formula, space group, case, functional, remark, result
OsAl, Pm-3m, "interstitial F, under 1 bar of F2, if no compound forms", RPBE on rescaled r2SCAN geometries, not checked against measurements, log10 of the fluorine solubility (atoms per host atom) at 100 °C -25.4; log10 of the fluorine solubility (atoms per host atom) at 400 °C -15.6; log10 of the fluorine solubility (atoms per host atom) at 800 °C -11.1
Mo, Im-3m, "interstitial F, under 1 bar each of HF and H2, if no compound forms", r2SCAN+rVV10 on rescaled r2SCAN geometries, not checked against measurements, log10 of the fluorine solubility (atoms per host atom) at 100 °C -60.7; log10 of the fluorine solubility (atoms per host atom) at 400 °C -35.5; log10 of the fluorine solubility (atoms per host atom) at 800 °C -23.8
Al3Sc, Pm-3m, "interstitial F, under 1 bar of F2, if no compound forms", r2SCAN+rVV10 on rescaled r2SCAN geometries, "not checked against measurements; beyond the dilute limit, so only a formal value", log10 of the fluorine solubility (atoms per host atom) at 100 °C 25.2; log10 of the fluorine solubility (atoms per host atom) at 400 °C 12.4; log10 of the fluorine solubility (atoms per host atom) at 800 °C 6.6
wolfram, #223, "F–vacancy complex, the lowest of the inequivalent W sites, vacancies in equilibrium, under 1 bar of F2, if no compound forms", PBEsol on rescaled r2SCAN geometries, not checked against measurements, log10 of the fluorine solubility (atoms per host atom) at 100 °C -38.2; log10 of the fluorine solubility (atoms per host atom) at 400 °C -22.7; log10 of the fluorine solubility (atoms per host atom) at 800 °C -15.5
tungsten mononitride, #221, "fluorine at an interstitial site (F_i), F pushes one N aside and takes its lattice position, HF/H2 atmosphere at 1 bar of each gas, barring compound formation", r2SCAN+rVV10 on rescaled r2SCAN geometries, "not checked against measurements; the lowest interstitial has a host atom off its site, which may take a high barrier to reach; in the undisturbed crystal it would dissolve less, bind to vacancies much more strongly and perhaps move faster", log10 of the fluorine solubility (atoms per host atom) at 100 °C -24.7; log10 of the fluorine solubility (atoms per host atom) at 400 °C -15.6; log10 of the fluorine solubility (atoms per host atom) at 800 °C -11.3
titanium disilicide, #70, "fluorine at an interstitial site (F_i), at 1 bar F2, assuming no compound formation", r2SCAN meta-GGA, not checked against measurements, log10 of the fluorine solubility (atoms per host atom) at 100 °C -2.0; log10 of the fluorine solubility (atoms per host atom) at 400 °C -2.9; log10 of the fluorine solubility (atoms per host atom) at 800 °C -3.2
titanium, #194, "F–vacancy complex, vacancies in thermal equilibrium, HF and H2 partial pressures of 1 bar each, neglecting compound formation", PBEsol on rescaled r2SCAN geometries, not checked against measurements, log10 of the fluorine solubility (atoms per host atom) at 100 °C -14.2; log10 of the fluorine solubility (atoms per host atom) at 400 °C -9.5; log10 of the fluorine solubility (atoms per host atom) at 800 °C -7.3
ScAl, #221, "fluorine at an interstitial site (F_i), in 1 bar HF + 1 bar H2, provided no compound precipitates", r2SCAN meta-GGA, not checked against measurements, log10 of the fluorine solubility (atoms per host atom) at 800 °C -2.0
Co, Fm-3m, "F trapped at a vacancy, ferromagnetic, vacancies in equilibrium, under 1 bar each of HF and H2, if no compound forms", RPBE, not checked against measurements, log10 of the fluorine solubility (atoms per host atom) at 100 °C -49.2; log10 of the fluorine solubility (atoms per host atom) at 400 °C -28.6; log10 of the fluorine solubility (atoms per host atom) at 800 °C -18.9
hafnium(III) nitride, #225, "fluorine at an interstitial site (F_i), at 1 bar F2, assuming no compound formation", r2SCAN+rVV10 on rescaled r2SCAN geometries, not checked against measurements, log10 of the fluorine solubility (atoms per host atom) at 100 °C -5.4; log10 of the fluorine solubility (atoms per host atom) at 400 °C -5.2; log10 of the fluorine solubility (atoms per host atom) at 800 °C -5.0
Al, Fm-3m, "interstitial F, under 1 bar each of HF and H2, if no compound forms", r2SCAN+rVV10 on rescaled r2SCAN geometries, not checked against measurements, log10 of the fluorine solubility (atoms per host atom) at 100 °C -11.1; log10 of the fluorine solubility (atoms per host atom) at 400 °C -7.9; log10 of the fluorine solubility (atoms per host atom) at 800 °C -6.3
TiAlN2, #141, "fluorine at an interstitial site (F_i), F_N plus the kicked-out N atom, p_F2 = 1 bar, competing compounds not considered", PBEsol on rescaled r2SCAN geometries, not checked against measurements, log10 of the fluorine solubility (atoms per host atom) at 100 °C -30.3; log10 of the fluorine solubility (atoms per host atom) at 400 °C -18.8; log10 of the fluorine solubility (atoms per host atom) at 800 °C -13.3